interstitial C near the interface of SiO2 on 4H-SiC(1-100), 0.6 Å into the amorphous SiO2 from interface 2, bonded to 1 C + 1 O at charge +2, bonded to 1 C + 2 Si at charge -2; TASK (remark: one site in one model; shallow levels aren't counted); stable charge with the Fermi level at the VBM of 4H-SiC: 2 e; stable charge with the Fermi level at the CBM of 4H-SiC: -1 e